Simulation summary

Within DFT (PBEsol), an atomic F adsorbate on the (111)-oriented surface of copper [Fm$\bar{3}$m, no. 225] (fcc-hollow F, 3-fold coordinated by terrace Cu in the middle of a terrace 12.4 Å across, non-reconstructed (557) slab with close-packed A-type edges (square microfacets), 7.6 Å of step per adsorbate) is found to have a Δz above the unrelaxed top layer of the terrace of 1.40 angstrom and a minimum F-Cu distance of 2.06 angstrom.

the Fe(C$_{5}$H$_{5}$)$_{2}$ crystal (molecular solid, P21/c, 2 f.u. per primitive cell) was studied in r2SCAN+rVV10//rev-vdW-DF2 (remark: the same calculation in rev-vdW-DF2 missed its lab check on differences between like compounds; melting and decomposition are ignored), where its vapour pressure at 0 °C expressed as log₁₀(p/Pa) equals -0.7, its vapour pressure at 25 °C expressed as log₁₀(p/Pa) equals 0.5, its vapour pressure at 50 °C expressed as log₁₀(p/Pa) equals 1.5, its vapour pressure at 100 °C expressed as log₁₀(p/Pa) equals 3.2 and its sublimation temperature at 1 Torr vapor pressure equals 339 K.

An In atom (neighbours O at 2.01, 2.07, 2.09 and 2.17 Å; nearest metal Ga at 3.34 Å; 3.97 Å from the defect) at interstitial H (charge 0; as H on metal; nearest metals Zn at 1.8 Å, Zn at 2.7 Å, Ga at 3.0 Å, Ga at 3.3 Å and Ga at 3.3 Å) in amorphous InGaZnO4 was studied in LAK on r2SCAN geometries (remark: a learned potential made the glass; this form is never the stable one in HSE06), where its s-channel spin population in the atom's projector augmented-wave sphere equals -0.001 electrons, its p-orbital spin population in the atom's PAW sphere equals 0.000 electrons and its d contribution to the atomic spin moment inside the PAW sphere equals 0.000 electrons.

Within rev-vdW-DF2, the reaction CO2* → CO* + O* on Mo/Si-terminated tetragonal MoSi2(110) is found to have a C-O separation at the saddle point for the dissociating bond of 2.19 angstrom, a transition-state imaginary-mode wavenumber with immobile slab atoms, sign dropped of 38 cm^-1, a transition-state net Bader charge of the adsorbate of -2.18 e and a ZPE correction to the forward barrier of -0.05 eV.

the aqueous-phase hydrolysis of the In-As linkage by H$_{3}$O⁺ in the In(OH)$_{2}$(H$_{2}$O)-AsH$_{2}$ cluster representing InAs (1 M etchant, +3 explicit H2O, hydrolytic cleavage) was studied in r2SCAN-D4/SMD//B3LYP-D4 (remark: this method missed its lab check; the change with temperature is unreliable; the metal has fewer neighbors than in many solids, so may react far more easily than its film; the metal may hold too few waters; ωB97M-V's barriers on metals are below measured ones), where its log₁₀(k$_{TST}$/s⁻¹) per bond (80 °C, [etchant] = 1 M) equals -0.9 and its log₁₀(k$_{TST}$/s⁻¹) per bond (160 °C, [etchant] = 1 M) equals 1.6.

Within optB88-vdW//rev-vdW-DF2, BH$_{2}$* on Rh(111) at an acac precoverage of 1.3 nm⁻² (1.57 nm² cell, acac: acetylacetonate) (remark: the same calculation in rev-vdW-DF2 missed its lab check on clean surfaces; a bond is so stretched that an adsorbate may be little more than its pieces; the clean surface's cell may differ in width) is found to have a change in E$_{ads}$ with respect to the pristine surface (positive = less strongly bound) of -0.02 eV.

Within PBE0-D3(BJ), gaseous Ru(CO)4 is found to have a Ru-C internuclear separation (center-ligand) of 1.933 angstrom, a central Ru atomic charge from intrinsic atomic orbitals of 0.17 e and a Bader charge of the central Ru atom of 0.60 e.

Within B2GP-PLYP-D3(BJ)//ωB97X-D3(BJ), the gas-phase dissociative ionization e⁻ + CoO(OH) → CoO + OH⁺ + 2 e⁻ (remark: not checked against measurements; spin-contaminated) is found to have a reaction threshold energy from thermochemistry at 0 K of 17.50 eV.

A surface Zr atom (bonded to 6 O, and to F of the adsorbate; 0.8 Å below the adsorbate-free surface's top heavy atom; one of 2 alike) beside reacted hexafluorobutadiene (split into C4F4 (on O and Zr) and 2 × F (on Zr)) on clean m-ZrO$_{2}$($\bar{1}$11) (adsorbed at an areal density of 0.75/nm²) was studied in r2SCAN ΔSCF on r2SCAN+rVV10 geometries (remark: its lab check passed, but had no case like this; other products may be lower; less sure for a transition metal in a compound), where its Zr 3d5/2 relative binding energy (substrate line set to zero) equals 0.23 eV, its ΔBE_initial(Zr 3d5/2) vs. substrate peak equals -0.02 eV and its Zr 3d5/2 XPS shift due to final-state effects, measured from the substrate's own peak equals 0.25 eV.

gaseous BBr3(NCMe) (name: (acetonitrile)tribromoboron) was studied in CCSD(T)//ωB97X-D3(BJ) (remark: not checked against measurements), where its vertical IE equals 9.33 eV, its IE_ad equals 8.94 eV, its vertical first electron affinity equals 0.29 eV, its electron affinity E(optimized neutral) − E(optimized anion) equals 1.45 eV and its VDE of the anion equals 2.98 eV.

Indium replacing arsenic (In$_\text{As}$) in arsenic triselenide [C2/m, no. 12] (4i lattice site bonded to 6 Se, mean bond length 2.68 Å, formation energies referenced to the elements in their standard phases) was studied in r2SCAN+rVV10 with HSE06 band edges (remark: not checked against measurements), where its E$_{form}$ (E$_{F}$ at midgap) equals -1.34 eV and its most stable charge state with the Fermi level at midgap equals 0.00 e.

I⁺ fragment ion production via e⁻ + GeFI$_{2}$ → GeFI + I⁺ + 2e⁻ in the gas phase was studied in PBE0-D3(BJ)//ωB97X-D3(BJ) (remark: not checked against measurements), where its reaction threshold energy from thermochemistry at 0 K equals 11.37 eV.

TiO$_{2}$:Al (rutile, 2 Al_Ti + 1 V_O in 8 f.u.) (most stable configuration found, pseudomorphic (110) film on IrO$_{2}$, Cm symmetry, parent rutile axes a ≤ b, monodomain, 0 K, fixed strain) was studied in DFT-LDA (remark: the same calculation in r2SCAN+rVV10 missed its lab check; the cell is polar, so this may be a frozen ferroelectric's response; r2SCAN+rVV10 missed a lab check of how strain shifts anatase's soft mode; undoped rutile TiO2 comes out much too soft), where its through-thickness polarization induced by a 1 MV/cm field (polarity with the stronger response) equals 2.98 μC/cm2 and its dielectric energy storage density under 1 MV/cm perpendicular to the film for the softer field sign equals 1.52 J/cm³.

Within r2SCAN+rVV10, a C atom (bonded to F and 2 C, and to 2 Co of the surface) of intact adsorbed hexafluorobutadiene on uncovered (0001) face of cobalt (adsorbed at an areal density of 1.19/nm²) is found to have a bonded C–F distance of 1.40 angstrom, a C-C bond length (min) of 1.43 angstrom, a C-C bond length (max) of 1.47 angstrom, a shortest C–Co_surf bond distance of 2.13 angstrom, a maximum bond length r$_{max}$(C–Co_surf) of 2.30 angstrom and a vertical offset Δz from the highest non-H atom of the pre-adsorption surface of 2.0 angstrom.

Within r2SCAN+rVV10, TiO$_{2}$ (structure type α-PbO$_{2}$) with Zr-for-Ti substitution at a level of 4 Zr per 8 f.u. (single SQS, zero stress, space group P1) (remark: not checked against measurements; the α-PbO2-type cell is partly reconstructed; the α-PbO2-type cell's phonons weren't tested) is found to have a shortest cell length of 4.813 angstrom, a length of the intermediate cell axis of 5.025 angstrom, a length of the longest unit-cell vector of 5.425 angstrom, a V per formula unit of 32.75 Å3 and a maximum atomic offset with respect to the ideal structure of 0.55 angstrom.

Within r2SCAN on r2SCAN+rVV10 geometries, the adsorbed product of the step N-H* + N-Hf(NEtMe)3* → (N)2Hf(NEtMe)2* + HNEtMe (earlier: Hf(NEtMe)4 binds at N-H and loses NEtMe as HNEtMe) on β-Si3N4(0001) with 6.0 NH2 and 6.0 NH per nm² (coverage 0.67 per nm²) (remark: the product may have lower forms) is found to have a change in vacuum level on adsorption (after minus before) of 0.29 eV.

Within ωB97M-V//ωB97X-D3(BJ), the gas-phase dissociative electron attachment e⁻ + GaMe3(OH2) → GaMe3⁻ + H2O (remark: not checked against measurements) is found to have a reaction threshold energy from thermochemistry at 0 K of 0.58 eV.

The reaction Si2H6(g) → Si2H5* + H* (dissociative adsorption) at the two atoms of one dimer (bare Si and bare Si) on clean Si(001)-(2×1) with a single substitutional Sb in the top layer, at the nearest equivalent site not directly bonded to the reaction site (surface cell area 2.36 nm²) was studied in HSE06-D3(BJ)//r2SCAN+rVV10 (remark: not checked against measurements), where its adsorption energy prior to reaction, negative for binding equals -0.78 eV and its reaction energy ΔE, separated reactants → product equals -2.78 eV.

Within LAK on r2SCAN geometries, an O atom (bonded to 3 In; to 4 In without the defect; 1.56 Å from the defect) at interstitial H (charge +1; as a hydroxyl; nearest metals Ga at 2.5 Å, In at 2.6 Å, In at 2.6 Å, Zn at 2.8 Å and In at 2.9 Å) in amorphous In-Ga-Zn-O (In:Ga:Zn = 2:1:1) (remark: such values missed their lab check; a learned potential made the glass) is found to have a ¹⁷O QCC (C_Q) of 2.63 MHz.

formation of cyclo[C(CHCH)CHCHCHCH]* and H* from cyclo[C(CHCH$_{2}$)CHCHCHCH]* on the Ni(111) facet was studied in optB88-vdW//rev-vdW-DF2 (remark: the same calculation in rev-vdW-DF2 missed its lab check), where its reaction barrier measured from the adsorbed reactant equals 0.68 eV.

Within PBEsol + Boltzmann transport with a constant mean free path, rhodium monoboride [P6$_{3}$/mmc, no. 194] (r2SCAN-optimized geometry) (remark: not checked against measurements) is found to have a transverse ordinary magnetoresistance Δρ/ρ$_{0}$ (three-axis mean, B × mean free path = 100 T·nm) of 0.42 %, a transverse ordinary magnetoresistance Δρ/ρ$_{0}$ (three-axis mean, B × mean free path = 1000 T·nm) of 27 %, a longitudinal orbital MR (three-axis average, field × mean free path = 100 T nm) of 0.18 % and a longitudinal orbital MR (three-axis average, field × mean free path = 1000 T nm) of 11 %.

Within RPBE ΔSCF on r2SCAN+rVV10 geometries, a surface W atom (bonded to 10 W, and to S of the adsorbate; 0.1 Å above the adsorbate-free surface's top heavy atom; one of 2 alike) beside the adsorbed product of the step EtSH → SEt* + H* (EtSH dissociates at a bond to H) on bare W(110) (coverage 0.88 per nm²) (remark: its lab check passed, but had no case like this; the product may have lower forms) is found to have a BE(W 4f7/2) relative to the Fermi edge with single-line experimental calibration of 31.18 eV and a W 4f7/2 relative binding energy (substrate line set to zero) of -0.21 eV.

Within LAK on r2SCAN geometries, an O atom (bonded to 1 In, 1 Ga and 1 Zn at 1.81 to 2.08 Å) in amorphous In-Ga-Zn-O (In:Ga:Zn = 4:1:1) (pristine, quenched model 2) (remark: such values missed their lab check; a learned potential made the glass) is found to have a ¹⁷O QCC (C_Q) of 4.63 MHz.

SiHN(C(CH3)(NCH3))(CH3) adsorbed on Si-terminated IrSi(011) (axes b < a < c) was studied in rev-vdW-DF2, where its adsorbate net charge from Bader charge analysis equals 0.65 e, its work function shift on adsorption at 1 adsorbate per 1.57 nm² equals -1.22 eV and its highest harmonic vibrational frequency of the adsorbate equals 3084 cm^-1.